formula, space group, system, functional, largest shift of a host atom [Å]
PtS (platinum(II) sulfide), P42/mmc, "neutral native Pt interstitial (Pt_i), (001)-oriented, in-plane biaxial strain of +1.5%, supercell size 32 atoms", DFT (PBEsol), 1.215
CsCuSe4, P212121, "neutral Cu interstitial, 48-atom cell", DFT (r2SCAN), 0.565